Calculated properties

LaPuN3 (P-1)
functional: r2SCAN meta-GGA
E_form: -1.31 eV atom⁻¹